compound & space group & method & result \\
\hline
CrMnCoGa & F-43m & DFT-r2SCAN & intraband plasma frequency 4.31 eV; rms electron group velocity at EF 5.09 ×10⁵ m/s; figure of merit ρ0λ 13.9 ×10⁻¹⁶ Ω m²; spin polarization of the current 83 % \\
Fe₂Rh₃Pd & P4/mmm & DFT-r2SCAN & intraband plasma frequency 5.27 eV; rms electron group velocity at EF 5.72 ×10⁵ m/s; figure of merit ρ0λ 12.2 ×10⁻¹⁶ Ω m²; ωp,min 4.02 eV; Drude plasma energy (maximum over directions) 5.79 eV; best-axis ρλ 9.81 ×10⁻¹⁶ Ω m² \\
B2 LaCd & - & DFT-r2SCAN & intraband plasma frequency 4.24 eV; rms electron group velocity at EF 4.61 ×10⁵ m/s; figure of merit ρ0λ 14.0 ×10⁻¹⁶ Ω m²; spin polarization of the current -19 % \\
CaNi₂Cu₄ & I4/mmm & DFT-r2SCAN & intraband plasma frequency 4.19 eV; rms electron group velocity at EF 4.22 ×10⁵ m/s; figure of merit ρ0λ 12.4 ×10⁻¹⁶ Ω m²; ωp,min 3.57 eV; Drude plasma energy (maximum over directions) 4.47 eV; best-axis ρλ 10.8 ×10⁻¹⁶ Ω m² \\
LaPt₂CuZn & I-4m2 & DFT-r2SCAN & intraband plasma frequency 4.39 eV; rms electron group velocity at EF 5.58 ×10⁵ m/s; figure of merit ρ0λ 15.4 ×10⁻¹⁶ Ω m²; ωp,min 3.75 eV; Drude plasma energy (maximum over directions) 4.68 eV; best-axis ρλ 14.2 ×10⁻¹⁶ Ω m² \\
Ta₂Pt₉Al & P4/mmm & DFT-r2SCAN & intraband plasma frequency 2.38 eV; rms electron group velocity at EF 2.44 ×10⁵ m/s; figure of merit ρ0λ 23.6 ×10⁻¹⁶ Ω m²; ωp,min 1.75 eV; Drude plasma energy (maximum over directions) 2.63 eV; best-axis ρλ 19.2 ×10⁻¹⁶ Ω m² \\
Hf₂V₄Al₃C₃ & C2/c & DFT-r2SCAN & intraband plasma frequency 2.12 eV; rms electron group velocity at EF 2.15 ×10⁵ m/s; figure of merit ρ0λ 25.8 ×10⁻¹⁶ Ω m²; ωp,min 1.72 eV; Drude plasma energy (maximum over directions) 2.48 eV; best-axis ρλ 19.8 ×10⁻¹⁶ Ω m² \\
Ti₃NbNi₁₂ & P4/mmm & DFT-r2SCAN & intraband plasma frequency 2.53 eV; rms electron group velocity at EF 1.98 ×10⁵ m/s; figure of merit ρ0λ 18.4 ×10⁻¹⁶ Ω m²; ωp,min 1.91 eV; Drude plasma energy (maximum over directions) 2.80 eV; best-axis ρλ 14.8 ×10⁻¹⁶ Ω m² \\
Ca₂RhPt₂ & Immm & DFT-r2SCAN & intraband plasma frequency 3.78 eV; rms electron group velocity at EF 5.92 ×10⁵ m/s; figure of merit ρ0λ 22.9 ×10⁻¹⁶ Ω m²; ωp,min 1.62 eV; Drude plasma energy (maximum over directions) 4.49 eV; best-axis ρλ 15.6 ×10⁻¹⁶ Ω m² \\
AgGa3 & Pm-3m & DFT-r2SCAN & intraband plasma frequency 10.49 eV; rms electron group velocity at EF 14.1 ×10⁵ m/s; figure of merit ρ0λ 6.51 ×10⁻¹⁶ Ω m² \\
Ti2Sb & Pnma & DFT-r2SCAN & intraband plasma frequency 2.66 eV; rms electron group velocity at EF 2.66 ×10⁵ m/s; figure of merit ρ0λ 19.4 ×10⁻¹⁶ Ω m²; ωp,min 2.31 eV; Drude plasma energy (maximum over directions) 3.13 eV; best-axis ρλ 13.5 ×10⁻¹⁶ Ω m² \\
LuNiOsSi₂ & I-4m2 & DFT-r2SCAN & intraband plasma frequency 4.36 eV; rms electron group velocity at EF 5.51 ×10⁵ m/s; figure of merit ρ0λ 15.6 ×10⁻¹⁶ Ω m²; ωp,min 3.89 eV; Drude plasma energy (maximum over directions) 5.18 eV; best-axis ρλ 12.1 ×10⁻¹⁶ Ω m² \\
Pd₅As & C2/m & DFT-r2SCAN & intraband plasma frequency 3.51 eV; rms electron group velocity at EF 3.83 ×10⁵ m/s; figure of merit ρ0λ 16.0 ×10⁻¹⁶ Ω m²; ωp,min 3.34 eV; Drude plasma energy (maximum over directions) 3.72 eV; best-axis ρλ 14.6 ×10⁻¹⁶ Ω m² \\
SrRhGa₂ & Cmcm & DFT-r2SCAN & intraband plasma frequency 4.72 eV; rms electron group velocity at EF 6.31 ×10⁵ m/s; figure of merit ρ0λ 14.9 ×10⁻¹⁶ Ω m²; ωp,min 3.18 eV; Drude plasma energy (maximum over directions) 5.45 eV; best-axis ρλ 11.5 ×10⁻¹⁶ Ω m² \\
Sc₅CuAg₄ & P4/mmm & DFT-r2SCAN & intraband plasma frequency 4.89 eV; rms electron group velocity at EF 5.12 ×10⁵ m/s; figure of merit ρ0λ 10.9 ×10⁻¹⁶ Ω m²; ωp,min 4.60 eV; Drude plasma energy (maximum over directions) 5.03 eV; best-axis ρλ 10.1 ×10⁻¹⁶ Ω m² \\
BaSrGe₂ & Pmc2₁ & DFT-r2SCAN & intraband plasma frequency 1.84 eV; rms electron group velocity at EF 4.14 ×10⁵ m/s; figure of merit ρ0λ 62.9 ×10⁻¹⁶ Ω m²; ωp,min 1.35 eV; Drude plasma energy (maximum over directions) 2.32 eV; best-axis ρλ 43.0 ×10⁻¹⁶ Ω m² \\
Pt₂In₂Ga & Immm & DFT-r2SCAN & intraband plasma frequency 6.71 eV; rms electron group velocity at EF 10.8 ×10⁵ m/s; figure of merit ρ0λ 12.3 ×10⁻¹⁶ Ω m²; ωp,min 5.39 eV; Drude plasma energy (maximum over directions) 8.21 eV; best-axis ρλ 8.66 ×10⁻¹⁶ Ω m² \\
La₅Au₂Bi & I4/mcm & DFT-r2SCAN & intraband plasma frequency 2.17 eV; rms electron group velocity at EF 2.47 ×10⁵ m/s; figure of merit ρ0λ 27.7 ×10⁻¹⁶ Ω m²; ωp,min 1.80 eV; Drude plasma energy (maximum over directions) 2.34 eV; best-axis ρλ 24.4 ×10⁻¹⁶ Ω m² \\
Ta₃NbMn₄ & Pmmm & DFT-r2SCAN & intraband plasma frequency 4.77 eV; rms electron group velocity at EF 7.29 ×10⁵ m/s; figure of merit ρ0λ 15.9 ×10⁻¹⁶ Ω m²; ωp,min 4.74 eV; Drude plasma energy (maximum over directions) 4.80 eV; best-axis ρλ 15.8 ×10⁻¹⁶ Ω m² \\
Ni₁₄RhAu & Amm2 & DFT-r2SCAN & intraband plasma frequency 5.10 eV; rms electron group velocity at EF 3.48 ×10⁵ m/s; figure of merit ρ0λ 8.85 ×10⁻¹⁶ Ω m²; ωp,min 4.46 eV; Drude plasma energy (maximum over directions) 5.54 eV; best-axis ρλ 7.52 ×10⁻¹⁶ Ω m² \\
La4Pd12Ge & Im-3m & DFT-r2SCAN & intraband plasma frequency 3.38 eV; rms electron group velocity at EF 5.57 ×10⁵ m/s; figure of merit ρ0λ 26.0 ×10⁻¹⁶ Ω m² \\
La₂Ir₄InSb₃ & P-4m2 & DFT-r2SCAN & intraband plasma frequency 3.39 eV; rms electron group velocity at EF 3.91 ×10⁵ m/s; figure of merit ρ0λ 18.4 ×10⁻¹⁶ Ω m²; ωp,min 2.68 eV; Drude plasma energy (maximum over directions) 3.70 eV; best-axis ρλ 15.6 ×10⁻¹⁶ Ω m² \\
Ta2WGa2 & P4/mbm & DFT-r2SCAN & intraband plasma frequency 2.49 eV; rms electron group velocity at EF 3.67 ×10⁵ m/s; figure of merit ρ0λ 31.8 ×10⁻¹⁶ Ω m²; ωp,min 2.08 eV; Drude plasma energy (maximum over directions) 2.67 eV; best-axis ρλ 29.8 ×10⁻¹⁶ Ω m² \\
MnP-type platinum monogermanide & - & DFT-r2SCAN & intraband plasma frequency 4.51 eV; rms electron group velocity at EF 7.34 ×10⁵ m/s; figure of merit ρ0λ 18.6 ×10⁻¹⁶ Ω m²; ωp,min 4.23 eV; Drude plasma energy (maximum over directions) 4.90 eV; best-axis ρλ 16.5 ×10⁻¹⁶ Ω m² \\